{"compound": "Si–N bond-breaking reaction between H3PO4 and Si(NHSiH3)F2-NHSiH3 (silicon nitride in the cluster approximation) under aqueous conditions", "system": "3 additional explicit waters, etchant concentration 1 mol/L, associative mechanism, alternative to the lowest-energy path located", "method": "LC-ωPBE-D3(BJ)/SMD//B3LYP-D4", "remark": "this method missed its lab check; ωB97M-V's Si-N barriers are far below those from measured etch rates", "free energy of activation ΔG_act (25 °C, max. rise from reactants or any prior minimum) [kJ mol⁻¹]": 35.9}
{"compound": "aqueous Si-O scission with HF as the etching species (Si(OSiH3)(OH)2-OSiH3 cluster for SiO2)", "system": "no further explicit waters, etchant at 1 mol/L, associative path", "method": "ωB97M-V/SMD//B3LYP-D4", "remark": "this method missed its lab check", "free energy of activation ΔG_act (25 °C, max. rise from reactants or any prior minimum) [kJ mol⁻¹]": 98.6, "decadic logarithm of the Eyring–Polanyi rate per bond in s⁻¹ at 25 °C with etchant at 1 mol dm⁻³": -4.5, "log_10 of the second-order transition-state theory rate constant per bond in M⁻¹ s⁻¹ (25 °C, dilute limit)": -4.5}
{"compound": "aqueous Al-Sb scission with HCl as the etching species (Al(OH)2(H2O)-SbH2 cluster for AlSb)", "system": "extra explicit H2O: 3, etchant: 1 M and preassociated, path: direct, adduct-free, not the lowest found", "method": "PBE0-D3(BJ)/SMD//B3LYP-D4", "remark": "this method missed its lab check; the metal has fewer neighbors than in many solids, so may react far more easily than its film; the metal may hold too few waters; ωB97M-V's barriers on metals are below measured ones", "free energy of activation ΔG_act (25 °C, max. rise from reactants or any prior minimum) [kJ mol⁻¹]": 50.6}
{"compound": "oxidative attack of CH3C(O)OOH on the Ge–H bond of the SiGe model cluster GeH(SiH3)F-H in aqueous solution", "system": "3 additional explicit water molecules, 1 M etchant, stepwise oxidation", "method": "ωB97M-V/C-PCM//B3LYP-D4", "remark": "this method missed its lab check; B3LYP-D4 and ωB97M-V disagree, so the saddle may be misplaced; probably too high, as this functional overestimates saddles with a long O-O bond; ωB97M-V's barriers for Ge and SiGe are far above those from measured etch rates", "free energy of activation ΔG_act (25 °C, max. rise from reactants or any prior minimum) [kJ mol⁻¹]": 133.0, "decadic logarithm of the Eyring–Polanyi rate per bond in s⁻¹ at 25 °C with etchant at 1 mol dm⁻³": -10.5}
{"compound": "aqueous Si–Si hydrolysis of the silicon model cluster SiH2(SiH3)–SiH3", "system": "+3 explicit H2O, pure H2O, direct, no adduct, not the lowest path found", "method": "PBE0-D3(BJ)/SMD//B3LYP-D4", "remark": "this method missed its lab check", "free energy of activation ΔG_act (25 °C, max. rise from reactants or any prior minimum) [kJ mol⁻¹]": 137.6}
{"compound": "aqueous oxidation of the Si-As bond of SiH2(OH)-AsH2 (a cluster model of arsenic-doped silicon) by H2O2", "system": "3 additional explicit waters, etchant concentration 1 mol L⁻¹, via a stepwise oxidation mechanism, not the lowest route located", "method": "LC-ωPBE-D3(BJ)/SMD//B3LYP-D4", "remark": "this method missed its lab check", "free energy of activation ΔG_act (25 °C, max. rise from reactants or any prior minimum) [kJ mol⁻¹]": 144.4}
{"compound": "breaking of the Si-Si bond in SiH2-SiH2 by OH⁻ in water (amorphous silicon modeled as the ring SiH2(SiH2)5)", "system": "explicit solvation by 3 further H2O, 1 mol dm⁻³ etchant, by an associative mechanism", "method": "LC-ωPBE-D3(BJ)/SMD//B3LYP-D4", "remark": "this method missed its lab check", "free energy of activation ΔG_act (25 °C, max. rise from reactants or any prior minimum) [kJ mol⁻¹]": 67.7, "decadic logarithm of the Eyring–Polanyi rate per bond in s⁻¹ at 25 °C with etchant at 1 mol dm⁻³": 0.9}
{"compound": "aqueous cleavage of the B-O bond of [B(OH)F2-OSiH3]⁻ (a cluster model of borosilicate glass) by water", "system": "3 further explicit waters, in pure water, an alternative to the lowest path found, dissociative path", "method": "ωB97M-V/SMD//B3LYP-D4", "remark": "this method missed its lab check; rough, as a constrained structure stands in for a saddle", "free energy of activation ΔG_act (25 °C, max. rise from reactants or any prior minimum) [kJ mol⁻¹]": 110.0}
{"compound": "the aqueous cleavage of the In-O bond of In(OH)F(H2O)-OIn(OH)2(H2O) (a cluster model of In2O3) by HCl", "system": "3 further explicit waters, etchant at 1 mol/L, its parts already together, an alternative to the lowest path found, a path on which the metal first binds the new group", "method": "PBE0-D3(BJ)/SMD//B3LYP-D4", "remark": "this method missed its lab check; the metal has fewer neighbors than in many solids, so may react far more easily than its film; the metal may hold too few waters; ωB97M-V's barriers on metals are below measured ones; forms with a further bridge, which can be much lower, were left out", "free energy of activation ΔG_act (25 °C, max. rise from reactants or any prior minimum) [kJ mol⁻¹]": 39.7}
{"compound": "the aqueous cleavage of the Si-Sn bond of SiH3-SnH3 (a cluster model of SiGeSn) by F⁻", "system": "3 further explicit waters, etchant at 1 mol/L, associative path", "method": "ωB97M-V/SMD//B3LYP-D4", "remark": "this method missed its lab check", "free energy of activation ΔG_act (25 °C, max. rise from reactants or any prior minimum) [kJ mol⁻¹]": 61.8, "decadic logarithm of the Eyring–Polanyi rate per bond in s⁻¹ at 25 °C with etchant at 1 mol dm⁻³": 2.0, "log_10 of the second-order transition-state theory rate constant per bond in M⁻¹ s⁻¹ (25 °C, dilute limit)": 2.0}
{"compound": "oxidative attack of H2O2 on the Si–Ge bond of the Si(OH)3–GeH3 cluster model of SiGe in water", "system": "3 additional explicit water molecules, 1 M etchant, stepwise oxidation", "method": "ωB97M-V/C-PCM//B3LYP-D4", "remark": "this method missed its lab check; ωB97M-V's barriers for Ge and SiGe are far above those from measured etch rates", "free energy of activation ΔG_act (25 °C, max. rise from reactants or any prior minimum) [kJ mol⁻¹]": 94.6, "decadic logarithm of the Eyring–Polanyi rate per bond in s⁻¹ at 25 °C with etchant at 1 mol dm⁻³": -3.8}
{"compound": "aqueous-phase silicon–nitrogen bond scission by two HF in silicon nitride modeled as the Si(OH)3-NHSiH3 cluster", "system": "associative reaction path, 1 M etchant as a preformed complex, 3 added explicit waters", "method": "r2SCAN-D4/SMD//B3LYP-D4", "remark": "this method missed its lab check; ωB97M-V's Si-N barriers are far below those from measured etch rates", "free energy of activation ΔG_act (25 °C, max. rise from reactants or any prior minimum) [kJ mol⁻¹]": 28.4, "base-10 logarithm of the per-bond Eyring rate in s⁻¹ at 25 °C and a pre-associated etchant concentration of 1 mol L⁻¹": 7.8}
{"compound": "H3O⁺-mediated In–O bond hydrolysis in InF2(H2O)–OIn(OH)2(H2O) (In2O3 cluster model) in aqueous solution", "system": "extra explicit H2O: 3, etchant: 1 mol/L, reaction type: hydrolysis", "method": "LC-ωPBE-D3(BJ)/SMD//B3LYP-D4", "remark": "this method missed its lab check; the metal has fewer neighbors than in many solids, so may react far more easily than its film; the metal may hold too few waters; ωB97M-V's barriers on metals are below measured ones; forms with a further bridge, which can be much lower, were left out", "free energy of activation ΔG_act (25 °C, max. rise from reactants or any prior minimum) [kJ mol⁻¹]": 49.2, "decadic logarithm of the Eyring–Polanyi rate per bond in s⁻¹ at 25 °C with etchant at 1 mol dm⁻³": 4.2}
{"compound": "aqueous cleavage of the Sn-O bond of Sn(CH3)(OH)2-OSn(OH)2CH3 (a cluster model of a tin-oxo resist) by HF2⁻", "system": "+3 explicit H₂O, c(etchant) = 1 mol/L, metal first coordinates the entering group, alternative to the most favorable path found", "method": "LC-ωPBE-D3(BJ)/SMD//B3LYP-D4", "remark": "this method missed its lab check; the metal has fewer neighbors than in many solids, so may react far more easily than its film; the metal may hold too few waters; ωB97M-V's barriers on metals are below measured ones; forms with a further bridge, which can be much lower, were left out", "free energy of activation ΔG_act (25 °C, max. rise from reactants or any prior minimum) [kJ mol⁻¹]": 36.4}
{"compound": "hydrolytic Si–N scission by liquid H2O in a Si(OH)3-NHSiF3 cluster representing silicon nitride", "system": "pure water, 3 explicit water molecules added, via the associative pathway", "method": "ωB97M-V/SMD//B3LYP-D4", "remark": "this method missed its lab check; ωB97M-V's Si-N barriers are far below those from measured etch rates", "free energy of activation ΔG_act (25 °C, max. rise from reactants or any prior minimum) [kJ mol⁻¹]": 86.7, "base-10 logarithm of the per-bond Eyring rate (s⁻¹) in neat water at 25 °C": -2.4}
{"compound": "the aqueous cleavage of the Si-O bond of Si(CH3)3-OSi(OH)3 (a cluster model of a silylated oxide or low-k film) by H3PO4 with H3O⁺", "system": "3 further explicit waters, etchant at 1 mol/L, its parts already together, direct path with no adduct", "method": "ωB97M-V/C-PCM//B3LYP-D4", "remark": "this method missed its lab check", "free energy of activation ΔG_act (25 °C, max. rise from reactants or any prior minimum) [kJ mol⁻¹]": 96.6, "base-10 logarithm of the per-bond Eyring rate in s⁻¹ at 25 °C and a pre-associated etchant concentration of 1 mol L⁻¹": -4.1}
{"compound": "Si–N bond cleavage in Si(NHSiH3)2(OH)-NHSiH3 (a silicon nitride cluster model) by OH⁻ with N(CH3)4⁺ in aqueous solution", "system": "extra explicit H2O: 3, etchant: 1 mol/L, preassociated, mechanism: associative, path: alternative to lowest found", "method": "PBE0-D3(BJ)/SMD//B3LYP-D4", "remark": "this method missed its lab check; ωB97M-V's Si-N barriers are far below those from measured etch rates", "free energy of activation ΔG_act (25 °C, max. rise from reactants or any prior minimum) [kJ mol⁻¹]": 63.2}
{"compound": "the aqueous cleavage of the Sn-O bond of Sn(CH3)(OH)2-OSn(OH)2CH3 (a cluster model of a tin-oxo resist) by two HF", "system": "3 further explicit waters, etchant at 1 mol/L, its parts already together, a path on which the metal first binds the new group", "method": "ωB97M-V/C-PCM//B3LYP-D4", "remark": "this method missed its lab check; the metal has fewer neighbors than in many solids, so may react far more easily than its film; the metal may hold too few waters; ωB97M-V's barriers on metals are below measured ones; forms with a further bridge, which can be much lower, were left out", "free energy of activation ΔG_act (25 °C, max. rise from reactants or any prior minimum) [kJ mol⁻¹]": 46.0, "base-10 logarithm of the per-bond Eyring rate in s⁻¹ at 25 °C and a pre-associated etchant concentration of 1 mol L⁻¹": 4.7}
{"compound": "aqueous Si-N scission with HF as the etching species (Si(NH2)3-N(CH3)SiH3 cluster for SiCN)", "system": "explicit solvation by 3 further H2O, 1 mol dm⁻³ etchant, by an associative mechanism", "method": "LC-ωPBE-D3(BJ)/SMD//B3LYP-D4", "remark": "this method missed its lab check; probably overstates the barrier, as another protonated group would leave first; ωB97M-V's Si-N barriers are far below those from measured etch rates", "free energy of activation ΔG_act (25 °C, max. rise from reactants or any prior minimum) [kJ mol⁻¹]": 41.7, "decadic logarithm of the Eyring–Polanyi rate per bond in s⁻¹ at 25 °C with etchant at 1 mol dm⁻³": 5.5}
{"compound": "the aqueous cleavage of the Si-Si bond of Si(GeH3)2(OH)-SiH3 (a cluster model of SiGe) by water", "system": "3 further explicit waters, in pure water, direct path with no adduct", "method": "r2SCAN-D4/SMD//B3LYP-D4", "remark": "this method missed its lab check", "free energy of activation ΔG_act (25 °C, max. rise from reactants or any prior minimum) [kJ mol⁻¹]": 102.7, "base-10 logarithm of the per-bond Eyring rate (s⁻¹) in neat water at 25 °C": -5.2}
{"compound": "the aqueous oxidation of the Ge-Ge bond of Ge(GeH3)3-GeH3 (a cluster model of germanium) by H2O2", "system": "3 further explicit waters, etchant at 1 mol/L, one-step oxidation", "method": "ωB97M-V/C-PCM//B3LYP-D4", "remark": "this method missed its lab check; B3LYP-D4 and ωB97M-V disagree, so the saddle may be misplaced; probably too high, as this functional overestimates saddles with a long O-O bond; ωB97M-V's barriers for Ge and SiGe are far above those from measured etch rates", "free energy of activation ΔG_act (25 °C, max. rise from reactants or any prior minimum) [kJ mol⁻¹]": 183.1, "decadic logarithm of the Eyring–Polanyi rate per bond in s⁻¹ at 25 °C with etchant at 1 mol dm⁻³": -19.3}
{"compound": "aqueous Y-O scission with HCl as the etching species (YF2(H2O)-OY(OH)2(H2O) cluster for Y2O3)", "system": "3 additional explicit water molecules, 1 M preassociated etchant, incoming ligand binds to the metal first", "method": "ωB97M-V/C-PCM//B3LYP-D4", "remark": "this method missed its lab check; rough, as its top isn't a saddle; the metal has fewer neighbors than in many solids, so may react far more easily than its film; the metal may hold too few waters; ωB97M-V's barriers on metals are below measured ones; forms with a further bridge, which can be much lower, were left out", "free energy of activation ΔG_act (25 °C, max. rise from reactants or any prior minimum) [kJ mol⁻¹]": 71.8, "base-10 logarithm of the per-bond Eyring rate in s⁻¹ at 25 °C and a pre-associated etchant concentration of 1 mol L⁻¹": 0.2}
{"compound": "the aqueous cleavage of the Si-N bond of Si(OH)3-N(SiH3)2 (a cluster model of silicon nitride) by HF with H3O⁺", "system": "3 further explicit waters, etchant at 1 mol/L, its parts already together, associative path", "method": "LC-ωPBE-D3(BJ)/SMD//B3LYP-D4", "remark": "this method missed its lab check; ωB97M-V's Si-N barriers are far below those from measured etch rates", "free energy of activation ΔG_act (25 °C, max. rise from reactants or any prior minimum) [kJ mol⁻¹]": 57.3, "base-10 logarithm of the per-bond Eyring rate in s⁻¹ at 25 °C and a pre-associated etchant concentration of 1 mol L⁻¹": 2.8}
{"compound": "aqueous Si(CH3)2(NH2)-NHSiH3 + F⁻ reaction (Si–N cleavage, SiCN cluster model)", "system": "explicit solvation by 3 further H2O, 1 mol dm⁻³ etchant, by an associative mechanism", "method": "ωB97M-V/SMD//B3LYP-D4", "remark": "this method missed its lab check; ωB97M-V's Si-N barriers are far below those from measured etch rates", "free energy of activation ΔG_act (25 °C, max. rise from reactants or any prior minimum) [kJ mol⁻¹]": 97.5, "decadic logarithm of the Eyring–Polanyi rate per bond in s⁻¹ at 25 °C with etchant at 1 mol dm⁻³": -4.3, "log_10 of the second-order transition-state theory rate constant per bond in M⁻¹ s⁻¹ (25 °C, dilute limit)": -4.3}